Task: estimate the GGA-PBEsol result for Hf-site Sn (Sn_Hf) in HfMoCN in P3m1, no. 156 (1 out of 9).
Answer: energy of substitution 3.73 eV

Q: What does GGA-PBE give for N-site C (C_N) (site 3 of 8) in ordered Ge₀.₅Si₂.₅N₄ in Pm, no. 6 (1 out of 16)?
A: The energy of substitution is 3.09 eV.

Q: What does GGA-PBEsol give for As-site Ge (Ge_As) (site 2 of 3) in In₃Ga₂AlAs₆ in P-4m2, no. 115 (1 out of 12)?
A: The energy of substitution is 1.08 eV.

Task: estimate the GGA-PBEsol result for Pb-site Ag (Ag_Pb) in Pd₆ZnPb in P4/mmm, no. 123 (1 out of 4).
Answer: energy of substitution 1.11 eV

Task: estimate the WC result for Pt substituting for Cu in Cu2Al3 in P-3m1 (1 in 12) (remark: doubtful: it includes the strain energy of another functional's geometry).
Answer: energy of substitution -2.25 eV

Task: estimate the MACE-MPA-0+D3(BJ) (machine-learned potential) result for S-site As (As_S) (next to 2 Si) in ordered Sn₀.₅Si₀.₅S₂ in P-4m2, no. 115 (1 out of 16).
Answer: energy of substitution 1.55 eV

Task: estimate the GGA-PBEsol result for I substituting for Se (site 2 of 2) in PtPdSe4 in P21/c (1 in 16) (remark: doubtful: it includes the strain energy of another functional's geometry).
Answer: energy of substitution 0.72 eV

Task: estimate the GGA-PBE result for Sb substituting for Ge (site 1 of 2) in HfZrGe2O8 in I-4m2 (1 in 6) (remark: doubtful: it includes the strain energy of another functional's geometry).
Answer: energy of substitution 3.72 eV

Task: estimate the r2SCAN meta-GGA result for In-site Hg (Hg_In) (next to 4 Sb) in In₃PSb₂ in P3m1, no. 156 (1 out of 12).
Answer: energy of substitution 0.91 eV

Q: What does GGA-PBEsol give for Si-site Ge (Ge_Si) (next to 3 Hf, 2 Si and 4 Zr) in ordered Zr₀.₅Hf₀.₅Si in P2₁/m, no. 11 (1 out of 16)?
A: The energy of substitution is 0.32 eV.

Q: What does GGA-PBEsol give for Ag substituting for Cu (site 1 of 2) in Cu2ZnHfS4 in I-4 (1 in 8)?
A: The energy of substitution is 0.36 eV.

Task: estimate the GGA-PBE result for In-site Si (Si_In) in HgInGaTe₄ in I-4, no. 82 (1 out of 5) (remark: doubtful).
Answer: energy of substitution 1.28 eV

Q: What does GGA-PBE give for Si-site B (B_Si) (site 6 of 6) in CSi₃ in P3m1, no. 156 (1 out of 24)?
A: The energy of substitution is -1.51 eV.

Task: estimate the DFT-LDA result for Ta-site Zr (Zr_Ta) in ordered KTa₀.₅Nb₀.₅O₃ in P4/mmm, no. 123 (1 out of 4).
Answer: energy of substitution 1.12 eV

Task: estimate the optB88-vdW result for Ti-site Bi (Bi_Ti) in 1T-titanium disulfide (1 out of 9) (remark: doubtful: it includes the strain energy of another functional's geometry).
Answer: energy of substitution 4.68 eV

Q: What does GGA-PBEsol give for As-site Ge (Ge_As) in Nb₆AlAs in Pm-3, no. 200 (1 out of 4)?
A: The energy of substitution is 0.34 eV.

Q: What does DFT-LDA give for Sb-site Bi (Bi_Sb) (4-fold site) in B₂AlAsSb₂ in P3m1, no. 156 (1 out of 8) (remark: doubtful: it includes the strain energy of another functional's geometry)?
A: The energy of substitution is 0.78 eV.

Q: What does PET-MAD-S 1.6 (machine-learned potential) give for Cs-site K (K_Cs) in CsOs₂O₆ in I4₁/amd, no. 141 (1 out of 4) (remark: doubtful)?
A: The energy of substitution is 0.36 eV.

Task: estimate the GGA-PBEsol result for Bi substituting for Sb (site 4 of 4) in BaCaSb4 in Pm (1 in 16) (remark: doubtful: it includes the strain energy of another functional's geometry).
Answer: energy of substitution 0.10 eV

Q: What does GGA-PBE give for Al-site Si (Si_Al) in In₂AlAs₃ in I-4m2, no. 119 (1 out of 5)?
A: The energy of substitution is 1.71 eV.

Q: What does GGA-PBEsol give for Ga-site Cd (Cd_Ga) in ordered IrIn₁.₂₅Ga₀.₇₅ in P-43m, no. 215 (1 out of 6)?
A: The energy of substitution is 0.60 eV.

Q: What does WC give for As-site Ge (Ge_As) in CuAu-ordered Ga₀.₅Al₀.₅As (1 out of 16) (remark: doubtful: it includes the strain energy of another functional's geometry)?
A: The energy of substitution is 1.46 eV.

Task: estimate the r2SCAN meta-GGA result for Hf-site Mo (Mo_Hf) in D023 hafnium trialuminide (1 out of 10).
Answer: energy of substitution 1.09 eV

Q: What does SevenNet-0 (machine-learned potential) give for Pt-site In (In_Pt) in vacancy-ordered double perovskite cesium hexabromoplatinate (1 out of 4)?
A: The energy of substitution is -1.75 eV.